formula	symmetry	case	method	remark	result
HZO (HfZrO₄)	Pc	hafnium-site copper (Cu(Hf)), an ordered alloy, in its lowest form at each charge	DD-r2SCAN	the supercell may bias an open shell's anisotropy; not checked against measurements	minimum principal component of the elastic dipole tensor, charge state -2, Fermi level at the valence band maximum (positive for expansion) -2.8 eV; middle eigenvalue of the elastic dipole tensor, charge state -2, EF at the valence band maximum (positive for lattice expansion) 0.5 eV; highest elastic dipole principal value for the defect with charge -2, Fermi level at the top of the valence band (expansion positive) 8.2 eV
β-Ga2O3	C2/m	Tc on Ga's site, in its lowest form at each charge	r2SCAN meta-GGA	the supercell may bias an open shell's anisotropy; not checked against measurements	minimum principal component of the elastic dipole tensor, charge state +2, Fermi level at the valence band maximum (positive for expansion) 1.7 eV; middle eigenvalue of the elastic dipole tensor, charge state +2, EF at the valence band maximum (positive for lattice expansion) 4.5 eV; highest elastic dipole principal value for the defect with charge +2, Fermi level at the top of the valence band (expansion positive) 6.5 eV
θ-copper dialuminide	-	aluminum-site iron (Fe(Al))	DFT (PBEsol)	not checked against measurements	lowest eigenvalue of the elastic dipole tensor (positive for lattice expansion) -6.8 eV; median of the three elastic dipole tensor eigenvalues (positive when the crystal tends to expand) -3.7 eV; elastic dipole tensor, max. principal value (> 0 for expansion) -2.5 eV
diamond-cubic germanium	-	pair made of a fluorine interstitial defect and a boron substitutional (Fᵢ–B(Ge)), in its lowest form at each charge	HSE06 hybrid DFT	the pair may not be bound	minimum principal component of the elastic dipole tensor, charge state -2, Fermi level at the valence band maximum (positive for expansion) -6.7 eV; middle eigenvalue of the elastic dipole tensor, charge state -2, EF at the valence band maximum (positive for lattice expansion) -6.3 eV; highest elastic dipole principal value for the defect with charge -2, Fermi level at the top of the valence band (expansion positive) -5.7 eV
monoclinic zirconium dioxide	-	oxygen-site selenium (Se(O)), in its lowest form at each charge	DD-r2SCAN	not checked against measurements	minimum principal component of the elastic dipole tensor, charge state +2, Fermi level at the valence band maximum (positive for expansion) 12.3 eV; middle eigenvalue of the elastic dipole tensor, charge state +2, EF at the valence band maximum (positive for lattice expansion) 15.5 eV; highest elastic dipole principal value for the defect with charge +2, Fermi level at the top of the valence band (expansion positive) 17.6 eV
zinc-blende SiGe	F4̄3m	pair made of an oxygen interstitial defect and germanium-site phosphorus (Oᵢ–P(Ge)), an ordered alloy, in its lowest form at each charge	DD-r2SCAN	not checked against measurements	minimum principal component of the elastic dipole tensor, charge state +1, Fermi level at the valence band maximum (positive for expansion) -0.5 eV; middle eigenvalue of the elastic dipole tensor, charge state +1, EF at the valence band maximum (positive for lattice expansion) -0.5 eV; highest elastic dipole principal value for the defect with charge +1, Fermi level at the top of the valence band (expansion positive) 12.7 eV
low quartz (silicon dioxide)	-	pair made of an oxygen-site vacancy and oxygen-site fluorine (V(O)–F(O)), in its lowest form at each charge	HSE06 hybrid DFT	the supercell may bias an open shell's anisotropy; not checked against measurements	P_min (q = 0), lowest principal value of the elastic dipole tensor Pij (P > 0 for expansion) -8.0 eV; intermediate principal elastic dipole component, charge 0 (sign convention: positive = expansive) -1.1 eV; elastic dipole tensor, max. principal value (q = 0, > 0 for expansion) 7.9 eV
diamond cubic silicon	Fd3̄m	zinc substitutional (Zn(Si)), in its lowest form at each charge	r2SCAN meta-GGA	-	minimum principal component of the elastic dipole tensor, charge state -1, Fermi level at the valence band maximum (positive for expansion) -4.1 eV; middle eigenvalue of the elastic dipole tensor, charge state -1, EF at the valence band maximum (positive for lattice expansion) 3.4 eV; highest elastic dipole principal value for the defect with charge -1, Fermi level at the top of the valence band (expansion positive) 3.4 eV
wurtzite zinc(II) oxide	P6₃mc	oxygen-site arsenic (As(O)), in its lowest form at each charge	HSE06 hybrid DFT	not checked against measurements	minimum principal component of the elastic dipole tensor, charge state +1, Fermi level at the valence band maximum (positive for expansion) 14.0 eV; middle eigenvalue of the elastic dipole tensor, charge state +1, EF at the valence band maximum (positive for lattice expansion) 15.8 eV; highest elastic dipole principal value for the defect with charge +1, Fermi level at the top of the valence band (expansion positive) 19.1 eV
C54 TiSi2	Fddd	Ga on Si's site	RPBE	not checked against measurements	lowest eigenvalue of the elastic dipole tensor (positive for lattice expansion) 2.6 eV; median of the three elastic dipole tensor eigenvalues (positive when the crystal tends to expand) 3.5 eV; elastic dipole tensor, max. principal value (> 0 for expansion) 4.5 eV
4H-silicon carbide	-	pair made of a hydrogen interstitial defect and carbon-site oxygen (Hᵢ–O(C)), in its lowest form at each charge	r2SCAN meta-GGA	not checked against measurements	minimum principal component of the elastic dipole tensor, charge state -1, Fermi level at the valence band maximum (positive for expansion) -6.9 eV; middle eigenvalue of the elastic dipole tensor, charge state -1, EF at the valence band maximum (positive for lattice expansion) 5.0 eV; highest elastic dipole principal value for the defect with charge -1, Fermi level at the top of the valence band (expansion positive) 23.8 eV
wurtzite gallium(III) nitride	P6₃mc	gallium-site manganese (Mn(Ga)), in its lowest form at each charge	r2SCAN meta-GGA	not checked against measurements	minimum principal component of the elastic dipole tensor, charge state -1, Fermi level at the valence band maximum (positive for expansion) 3.8 eV; middle eigenvalue of the elastic dipole tensor, charge state -1, EF at the valence band maximum (positive for lattice expansion) 3.8 eV; highest elastic dipole principal value for the defect with charge -1, Fermi level at the top of the valence band (expansion positive) 6.7 eV
zinc-blende gallium(III) phosphide	F4̄3m	phosphorus-site oxygen (O(P)), in its lowest form at each charge	DD-r2SCAN	not checked against measurements	minimum principal component of the elastic dipole tensor, charge state +1, Fermi level at the valence band maximum (positive for expansion) -9.0 eV; middle eigenvalue of the elastic dipole tensor, charge state +1, EF at the valence band maximum (positive for lattice expansion) -9.0 eV; highest elastic dipole principal value for the defect with charge +1, Fermi level at the top of the valence band (expansion positive) 0.6 eV
zircon-type hafnium orthosilicate	-	hafnium-site copper (Cu(Hf)), in its lowest form at each charge	HSE06 hybrid DFT	the supercell may bias an open shell's anisotropy; not checked against measurements	minimum principal component of the elastic dipole tensor, charge state -2, Fermi level at the valence band maximum (positive for expansion) -1.8 eV; middle eigenvalue of the elastic dipole tensor, charge state -2, EF at the valence band maximum (positive for lattice expansion) -0.1 eV; highest elastic dipole principal value for the defect with charge -2, Fermi level at the top of the valence band (expansion positive) 10.4 eV
BN	F-43m	C on B's site next to a vacancy of N, in its lowest form at each charge	r2SCAN meta-GGA	not checked against measurements	minimum principal component of the elastic dipole tensor, charge state +1, Fermi level at the valence band maximum (positive for expansion) -9.3 eV; middle eigenvalue of the elastic dipole tensor, charge state +1, EF at the valence band maximum (positive for lattice expansion) -9.3 eV; highest elastic dipole principal value for the defect with charge +1, Fermi level at the top of the valence band (expansion positive) 7.8 eV
wurtzite AlN	P63mc	Ge on Al's site next to interstitial H, in its lowest form at each charge	HSE06 hybrid DFT	the pair may not be bound; not checked against measurements	minimum principal component of the elastic dipole tensor, charge state +2, Fermi level at the valence band maximum (positive for expansion) 1.0 eV; middle eigenvalue of the elastic dipole tensor, charge state +2, EF at the valence band maximum (positive for lattice expansion) 1.0 eV; highest elastic dipole principal value for the defect with charge +2, Fermi level at the top of the valence band (expansion positive) 21.0 eV
tantalum metal (Ta)	Im3̄m	nickel-vacancy complex (V(Ta)–Ni(Ta)), in the lowest form on its migration path	r2SCAN meta-GGA	the same calculation in PBEsol missed its lab check	lowest eigenvalue of the elastic dipole tensor (positive for lattice expansion) -20.2 eV; median of the three elastic dipole tensor eigenvalues (positive when the crystal tends to expand) -20.2 eV; elastic dipole tensor, max. principal value (> 0 for expansion) -19.6 eV
α-aluminum oxide	R3̄c	nitrogen interstitial defect (Nᵢ), in the lowest form on its migration path	DFT (PBEsol)	not checked against measurements	minimum principal component of the elastic dipole tensor, charge state -3, Fermi level at the valence band maximum (positive for expansion) 5.0 eV; middle eigenvalue of the elastic dipole tensor, charge state -3, EF at the valence band maximum (positive for lattice expansion) 32.0 eV; highest elastic dipole principal value for the defect with charge -3, Fermi level at the top of the valence band (expansion positive) 37.1 eV
C	Fd-3m	Ti on C's site, in its lowest form at each charge	DD-r2SCAN	-	P_min (q = 0), lowest principal value of the elastic dipole tensor Pij (P > 0 for expansion) 12.0 eV; intermediate principal elastic dipole component, charge 0 (sign convention: positive = expansive) 43.5 eV; elastic dipole tensor, max. principal value (q = 0, > 0 for expansion) 43.5 eV
beta-Si3N4	P63/m	C on Si's site next to O on N's site, in its lowest form at each charge	HSE06 hybrid DFT	the supercell may bias an open shell's anisotropy; not checked against measurements	P_min (q = 0), lowest principal value of the elastic dipole tensor Pij (P > 0 for expansion) -18.4 eV; intermediate principal elastic dipole component, charge 0 (sign convention: positive = expansive) -12.5 eV; elastic dipole tensor, max. principal value (q = 0, > 0 for expansion) 3.5 eV
cubic Sc2O3	Ia-3	Al on Sc's site, in its lowest form at each charge	DD-r2SCAN	the supercell may bias an open shell's anisotropy; not checked against measurements	minimum principal component of the elastic dipole tensor, charge state +1, Fermi level at the valence band maximum (positive for expansion) -9.1 eV; middle eigenvalue of the elastic dipole tensor, charge state +1, EF at the valence band maximum (positive for lattice expansion) -7.6 eV; highest elastic dipole principal value for the defect with charge +1, Fermi level at the top of the valence band (expansion positive) -5.0 eV
L12 Al3Sc	Pm-3m	Cu on Al's site	RPBE	not checked against measurements	lowest eigenvalue of the elastic dipole tensor (positive for lattice expansion) -2.5 eV; median of the three elastic dipole tensor eigenvalues (positive when the crystal tends to expand) -1.4 eV; elastic dipole tensor, max. principal value (> 0 for expansion) -1.4 eV
monoclinic HfO2	P21/c	C on O's site next to C on O's site, in its lowest form at each charge	DD-r2SCAN	not checked against measurements	P_min (q = 0), lowest principal value of the elastic dipole tensor Pij (P > 0 for expansion) 0.7 eV; intermediate principal elastic dipole component, charge 0 (sign convention: positive = expansive) 8.6 eV; elastic dipole tensor, max. principal value (q = 0, > 0 for expansion) 22.1 eV
theta-tantalum mononitride	P6̄m2	tantalum-site vacancy (V(Ta))	RPBE	not checked against measurements	lowest eigenvalue of the elastic dipole tensor (positive for lattice expansion) -20.3 eV; median of the three elastic dipole tensor eigenvalues (positive when the crystal tends to expand) -1.7 eV; elastic dipole tensor, max. principal value (> 0 for expansion) -1.7 eV